| formula | case | theory | remark | molecular adsorption energy (negative if bound) [eV] |
|---|---|---|---|---|
| amorphous SiO2 with 4.1×10¹⁴ OH/cm² | MoCl5 adsorbed on a full inhibitor layer of butanoic acid (bound by nPrCOOH + OH* → C4H7O2* + H2O; 3.4 per nm²), less one molecule per cell,, 1.45 nm² cell | r2SCAN+rVV10 | not checked against measurements; one patch of a glass that a learned potential made; the slab has a lower form | -1.18 |